{"formula": "monoclinic Cu₄MnTe₃Se", "sg": "Cm, No. 8", "xc": "DFT (r2SCAN)", "average DOS within approximately ±0.2 eV of the Fermi level [states/eV per atom]": 0.409, "near-E_F spin polarization [%]": 32.77, "highest spin magnetic moment among all atomic sites [μ_B]": 3.867}
{"formula": "cubic Rb₃SbTe₄", "sg": "I4̄3m, No. 217", "xc": "hybrid DFT (HSE06)", "heat of formation [eV per atom]": -0.77}
{"formula": "CsCl-type iron monoaluminide", "xc": "DFT (PBEsol)", "lattice parameter along the a axis [Å]": 2.846, "density [g/cm3]": 5.968, "⟨d_NN⟩ [Å]": 2.464, "shortest Al–neighbor distance in the first coordination shell [Å]": 2.464, "longest center-to-vertex distance in the Al coordination polyhedron [Å]": 2.464, "measured": "a = 2.909 Å (CsCl type), density = 5.56 g/cm³"}
{"formula": "tetragonal Fe₄TiSi₃", "sg": "P4/mmm, No. 123", "xc": "sX-LDA", "calculated band-gap energy [eV]": 0.63}
{"formula": "Ti2VS4Te2", "sg": "P3m1", "case": "on the lattice of W2VS4Te2", "xc": "r²SCAN+D3(BJ)", "⟨d_NN⟩ [Å]": 2.496, "mean distance between the titanium site and the 6 closest atoms [Å]": 2.412}
{"formula": "monoclinic Zr₁₀PdPt", "sg": "C2/m, No. 12", "xc": "DFT (PBEsol)", "heat of formation [eV per atom]": -0.27}
{"formula": "hexagonal Ta₆FeAlGa", "sg": "P6̄, No. 174", "case": "uniaxial ε_[0001] = +1%, ε_⊥ = 0", "xc": "BEEF-vdW", "calculated band-gap energy [eV]": 0.00}
{"formula": "rhombohedral In₇NAs₆", "sg": "R3m, No. 160", "xc": "PET-OMat-S (machine-learned potential)", "arithmetic mean of the Voigt and Reuss shear moduli [GPa]": 24.12, "E_Hill [GPa]": 62.65, "single-crystal elastic constant C11 [GPa]": 84.33, "single-crystal elastic constant C12 [GPa]": 37.62, "single-crystal elastic constant C13 [GPa]": 29.78, "single-crystal elastic constant C33 [GPa]": 105.0}
{"formula": "triclinic C₉H₇Sb₃", "sg": "P1̄, No. 2", "xc": "rVV10", "heat of formation [eV per atom]": 0.34}
{"formula": "monoclinic La₃B₂C₂N₂", "sg": "C2/m, No. 12", "case": "-0.5% isotropic strain within the (100) plane", "xc": "CHGNet 0.3.0 (machine-learned potential)", "E_strain [meV/atom]": 0.304, "⟨σ_∥⟩ (tension positive) [GPa]": -0.586}
{"formula": "rhombohedral MgIrZn₂O₆", "sg": "R3, No. 146", "case": "at 5 GPa", "xc": "DFT (r2SCAN)", "relative volume variation [%]": -2.700}
{"formula": "monoclinic Cu₂HgSnS₂Se₂", "sg": "C2, No. 5", "xc": "DFT (r2SCAN)", "lattice parameter along the a axis [Å]": 12.55, "b-axis lattice constant [Å]": 5.720, "unit cell dimension c [Å]": 5.734, "density [g/cm3]": 6.040, "⟨d_NN⟩ [Å]": 2.385, "β (conventional cell) [deg]": 116.7}